First-principles data

[RPBE ΔSCF on r2SCAN+rVV10 geometries] Pt(111) slab with a p(2×2) array of O adatoms in threefold fcc positions (¼ monolayer), surface Pt atom (bonded to 9 Pt, and to C of the adsorbate; 1.1 Å below the adsorbate-free surface's top heavy atom) beside the adsorbed product of the step Ru(dmbd)(CO)3 → Ru(dmbd)(CO)2* + CO* (dmbd = 2,3-dimethylbutadiene), adsorbate coverage of 0.94 per nm² (remark: its lab check passed, but had no case like this; the program warned about the relaxation's electronic state; the product may have lower forms): core-level Pt 4f7/2 binding energy (from the Fermi level, calibrated to one measured line) = 72.22 eV, core-level Pt 4f7/2 binding-energy shift (relative to the substrate's own line) = 1.16 eV